DFT results

At the PBE0-D3(BJ)/SMD//B3LYP-D4 level, aqueous In-N scission with OH⁻ as the etching species (InCl₂(H₂O)-NH₂ cluster for InN) (hydrolytic pathway, 1 M etchant, 3 added explicit waters) (remark: this method missed its lab check; the metal has fewer neighbors than in many solids, so may react far more easily than its film; the metal may hold too few waters; ωB97M-V's barriers on metals are below measured ones) shows an effective activation Gibbs energy at 25 °C (maximum rise above the lowest preceding minimum, reactants included) of 39.1 kJ mol⁻¹ and a log10 of the reaction rate per bond in 1/s from the Eyring equation at 25 °C with 1 M etchant of 5.9.

At the LAK on r²SCAN geometries level, a Ga atom (bonded to 5 O; 3.33 Å from the defect) at interstitial H (charge +1; as a hydroxyl; nearest metals Ga at 2.3 Å, Ga at 2.3 Å, Zn at 2.7 Å, In at 2.8 Å and Zn at 3.0 Å) in amorphous In-Ga-Zn-O (In:Ga:Zn = 2:1:2) (remark: such values missed their lab check; a learned potential made the glass) shows a ⁷¹Ga NMR quadrupolar coupling parameter C_Q of 14.5 MHz.

At the r²SCAN on r²SCAN+rVV10 geometries level, intact adsorbed CF3 on Cu(111) (clean surface) (at a coverage of 1.14/nm²) shows a work function with the adsorbate present of 5.45 eV.

At the vdW-DF2 level, ZrCl₄ adsorbed on the bare (111) facet of Ir (undissociated, 0.98 molecules/nm²) (remark: the same calculation in r2SCAN+rVV10 missed its lab check) shows an adsorption energy (negative if bound) of -0.98 eV.